1. Ag4 Cr1 in P-1: PET-OMat-S (machine-learned potential) volume 17 Å³ per atom
2. Pd3Cu2 in R-3m: HSE06 volume 14 Å³ per atom
3. Sb3 Se4 in P63/m: HSE06 volume 28 Å³ per atom
4. Rh2Cu2Zn in R-3m: PET-OMat-S (machine-learned potential) shear modulus (Hill average) 70.25 GPa, Young's modulus (Hill average) 183.9 GPa, elastic constant C11 295.2 GPa, elastic constant C12 112.0 GPa, elastic constant C13 89.39 GPa, elastic constant C33 276.6 GPa